DFT results

[r2SCAN] underdense amorphous InGaZnO4 of density 5.53 g/cm³, Zn atom (bonded to 4 O; 3.77 Å from the defect) at an O vacancy holding one H (charge -1; as H on metal; the missing O was bonded to 3 In and 1 Zn; nearest metals In at 1.7 Å, Zn at 2.0 Å, In at 2.5 Å, In at 2.7 Å and In at 2.8 Å) (remark: such values missed their lab check; a learned potential made the glass; it may ionize in a larger cell; metals trap two of the electrons, and in HSE06 such forms are almost never as stable as charge +1; the sign means little, as η is near 1): C_Q(⁶⁷Zn) = -21.0 MHz, EFG asymmetry parameter η = 0.92
[HSE06 on r²SCAN geometries] amorphous In-Ga-Zn oxide (In:Ga:Zn = 2:1:1), Zn atom (bonded to 4 O; 3.83 Å from the defect) at interstitial H (charge -1; as H on metal; nearest metals Zn at 1.6 Å, In at 2.0 Å, In at 2.4 Å, Zn at 2.8 Å and Ga at 3.7 Å) (remark: such values missed their lab check; a learned potential made the glass; usually not the lowest form at this charge; includes a lasting rearrangement of the glass): C_Q(⁶⁷Zn) = -24.5 MHz
[HSE06 on r²SCAN geometries] a-In-Zn-O (cation ratio In:Zn = 2:1), Zn atom (bonded to 4 O at 1.88 to 2.05 Å), defect-free, melt-quenched sample 1 (remark: such values missed their lab check; a learned potential made the glass; the sign means little, as η is near 1): C_Q(⁶⁷Zn) = 21.2 MHz
[r2SCAN] amorphous In-Ga-Zn oxide (In:Ga:Zn = 5:1:6), Zn atom (bonded to 4 O; to 5 O without the defect; 3.80 Å from the defect) at an O vacancy holding one H (charge +1; as H on metal; the missing O was bonded to 1 In, 1 Ga and 1 Zn; nearest metals Zn at 1.8 Å, Ga at 2.0 Å, In at 2.7 Å, Zn at 3.3 Å and Zn at 3.4 Å) (remark: such values missed their lab check; a learned potential made the glass): C_Q(⁶⁷Zn) = 17.5 MHz, EFG asymmetry parameter η = 0.75
[r²SCAN with semicore states] amorphous InGaZnO_x (In/Ga/Zn molar ratio 3/1/2), Zn atom (bonded to 4 O at 1.92 to 2.04 Å), defect-free, melt-quenched sample 1 (remark: such values missed their lab check; a learned potential made the glass): C_Q(⁶⁷Zn) = 17.7 MHz
[r2SCAN] amorphous In-Ga-Zn oxide (In:Ga:Zn = 5:1:3), Zn atom (neighbours O at 2.06, 2.07, 2.10 and 2.22 Å; H at 1.72 Å; nearest metal Zn at 3.02 Å; 1.72 Å from the defect) at interstitial H (charge -1; as H on metal; nearest metals Zn at 1.7 Å, In at 2.0 Å, In at 3.0 Å, Zn at 3.1 Å and In at 3.5 Å) (remark: such values missed their lab check; a learned potential made the glass; usually not the lowest form at this charge; the sign means little, as η is near 1): C_Q(⁶⁷Zn) = 15.3 MHz, EFG asymmetry parameter η = 0.97
[HSE06 on r²SCAN geometries] amorphous InGaZnO_x (In/Ga/Zn molar ratio 1/1/4), Zn atom (bonded to 4 O at 1.90 to 2.03 Å) (the higher in coupling of 2 such), defect-free, melt-quenched sample 3 (remark: such values missed their lab check; a learned potential made the glass): C_Q(⁶⁷Zn) = 19.9 MHz
[r2SCAN] amorphous In-Ga-Zn oxide (In:Ga:Zn = 4:2:3), Zn atom (bonded to 5 O at 2.00 to 2.17 Å), defect-free, quenched sample 3 (remark: such values missed their lab check; a learned potential made the glass): C_Q(⁶⁷Zn) = 13.5 MHz, EFG asymmetry parameter η = 0.23
[HSE06 on r²SCAN geometries] a-Ga-Zn-O (cation ratio Ga:Zn = 1:1), Zn atom (bonded to 4 O at 1.92 to 2.12 Å), defect-free, melt-quenched sample 2 (remark: such values missed their lab check; a learned potential made the glass; the sign means little, as η is near 1): C_Q(⁶⁷Zn) = -24.0 MHz
[r2SCAN] a-Ga-Zn-O (cation ratio Ga:Zn = 1:2), Zn atom (bonded to 5 O; 2.93 Å from the defect) at interstitial H (charge +1; as a hydroxyl; nearest metals Ga at 2.4 Å, Zn at 2.4 Å, Zn at 2.4 Å, Zn at 2.7 Å and Zn at 2.9 Å) (remark: such values missed their lab check; a learned potential made the glass; includes a lasting rearrangement of the glass): C_Q(⁶⁷Zn) = -29.1 MHz, EFG asymmetry parameter η = 0.51
[LAK on r²SCAN geometries] a-In-Zn-O (cation ratio In:Zn = 1:3), Zn atom (bonded to 4 O; 3.95 Å from the defect) at an O vacancy holding two H (charge 0; as two H on metals; the missing O was bonded to 1 In and 3 Zn; nearest metals Zn at 2.1 Å, Zn at 2.1 Å, Zn at 2.3 Å, In at 2.3 Å and Zn at 3.2 Å) (remark: such values missed their lab check; a learned potential made the glass): C_Q(⁶⁷Zn) = 23.7 MHz
[r²SCAN with semicore states] amorphous In-Ga-Zn oxide (In:Ga:Zn = 1:3:6), Zn atom (bonded to 4 O at 1.97 to 1.99 Å), defect-free, quenched sample 4 (remark: such values missed their lab check; a learned potential made the glass): C_Q(⁶⁷Zn) = -10.1 MHz